{"formula": "ScTe", "sg": "P6_3/mmc", "xc": "r²SCAN+rVV10", "N(E) within ~0.4 eV of E_F [states/eV per atom]": 0.634}
{"formula": "BaPPd", "sg": "P-6m2", "case": "neutral P-site vacancy, 24-atom cell, from the pure elements", "xc": "DFT-r2SCAN", "remark": "doubtful", "defect formation enthalpy ΔH_f [eV]": 2.29}
{"formula": "ordered Mg0.5Zn0.5Se", "sg": "Pm", "xc": "DFT-HSE06", "mean separation ⟨d⟩ between selenium and its 4 closest neighbors [angstrom]": 2.522}
{"formula": "C5GeSi4Sn2", "sg": "P2", "case": "neutral Sn self-interstitial, 48-atom cell, from the pure elements", "xc": "r²SCAN+D3(BJ)-ATM", "defect formation enthalpy ΔH_f [eV]": 6.08}
{"formula": "ordered Hf0.5Zr0.5Ta0.5Nb0.5Sn", "sg": "C2", "xc": "PET-OMat-S (machine-learned potential)", "polycrystalline shear modulus in the Voigt-Reuss-Hill approximation [GPa]": 38.66, "modulus of elasticity (Hill average) [GPa]": 105.3, "mixing enthalpy with respect to I4mm HfZrNb2Sn2 and I4mm HfZrTa2Sn2 [meV per atom]": -1.070, "polycrystalline Poisson's ratio ν (Hill average)": 0.362, "polycrystalline longitudinal elastic wave velocity v_l [km/s]": 4.189, "polycrystalline transverse sound velocity [km/s]": 1.950}
{"formula": "C4Nb3Zr", "sg": "R-3m", "case": "substitutional Si on the C site (next to 3 Nb and 3 Zr), 1 in 16", "xc": "DFT-r2SCAN", "substitution energy E_sub [eV]": 3.39}
{"formula": "wurtz-stannite Cu2HgS4Si", "case": "substitutional Cr on the Si site, 1 in 4", "xc": "DFT-PBEsol", "calculated largest gap near E_F [eV]": 0.384, "calculated HOMO-LUMO gap [eV]": 0.384}
{"formula": "AlN6Sc4Y (100)", "sg": "C2/m", "case": "9.5 Å film", "xc": "HISS", "IP [eV]": 4.02}
{"formula": "NaLi2BiO4", "sg": "Fmmm", "xc": "DD-r²SCANH", "median energy of optical transitions [eV]": 7.969}
{"formula": "FeHfP (100)", "sg": "Pnma", "case": "9.3 Å film", "xc": "DFT-r2SCAN", "surface energy [J/m²]": 2.50}
{"formula": "Ag2Pd5", "sg": "C2/c", "xc": "r²SCAN-L", "N(E) within ~0.4 eV of E_F [states/eV per atom]": 1.308}
{"formula": "Al2As5Ga4P", "sg": "C222", "xc": "DFT-PBEsol", "electron effective mass m* [m_0]": 0.07}